Si dangling bond with two C back-bonds and one N back-bond near the nitridated SiO$_{2}$/4H-SiC(11$\bar{2}$0) interface, 0.6 Å into the 4H-SiC from interface 1, total charge 0, reaction: Si-H → H in one of that atom's back bonds by r2SCAN + transition-state theory with a kT/h prefactor (remark: one path at one site in one model; the bonds that change differ from those named; the same calculation in HSE06 missed its lab check) → log10 of the zero-point-energy-corrected forward reaction frequency in Hz (s⁻¹) at 125 °C -26.4, log10 of the zero-point-energy-corrected forward reaction frequency in Hz (s⁻¹) at 400 °C -10.1, log10(k<sub>reverse</sub> [s⁻¹]) at 125 °C, incl. ZPE 7.4, log10(k<sub>reverse</sub> [s⁻¹]) at 400 °C, incl. ZPE 9.9
silicon dangling bond with three oxygen back bonds near the interface between SiO<sub>2</sub> and Si(001) (model 2), 2.6 Å into the amorphous SiO2 from interface 1, total charge 0, reaction: among the atoms of Si• + HCl, a step that breaks H-Cl and Si-H and forms Si-H and Si-Cl by HISS + transition-state theory with a kT/h prefactor (remark: one path at one site in one model; a more direct path may be much lower; the dangling bond's spin starts on another atom; not checked against measurements) → log10 of the zero-point-energy-corrected forward reaction frequency in Hz (s⁻¹) at 125 °C -2.1, log10 of the zero-point-energy-corrected forward reaction frequency in Hz (s⁻¹) at 400 °C 4.3, log10(k<sub>reverse</sub> [s⁻¹]) at 125 °C, incl. ZPE -0.8, log10(k<sub>reverse</sub> [s⁻¹]) at 400 °C, incl. ZPE 5.0
regular near-interface Si–Si bond in SiO<sub>2</sub>/Si<sub>0.75</sub>Ge<sub>0.25</sub>(001) (Si<sub>0.75</sub>Ge<sub>0.25</sub> pseudomorphic to Si), 1.6 Å into the Si0.75Ge0.25 from interface 1, total charge +1, reaction: Si-H-Si → Si-Si + H on a nearby anion by HSE06 + transition-state theory with a kT/h prefactor (remark: one path at one site in one model; not checked against measurements) → log10 of the zero-point-energy-corrected forward reaction frequency in Hz (s⁻¹) at 125 °C -4.4, log10 of the zero-point-energy-corrected forward reaction frequency in Hz (s⁻¹) at 400 °C 2.9